Simulation summary

Task: estimate the r²SCAN+SOC result for the (10-11) face of IrRh2In4 (R-3m) (thickness t = 3.8 Å).
Answer: calculated band gap 0.00 eV

Q: What does PET-OMat-S (machine-learned potential) give for cadmium incorporated on the mercury sublattice (Cd_Hg) in HgZn2Se3 (Cc) (1/6 substitution)?
A: The substitution energy is -0.88 eV.